Simulation summary

MnB, (001) film, approximately 8 Å thick | GGA-PBE | magnetic moment: 0.80 μ_B/atom
MgZnO2, (11-20) film, ~8 Å thick ({110} of the parent cubic lattice), outermost Mg replaced by Ni | GGA-PBE | magnetic moment: 0.20 μ_B/atom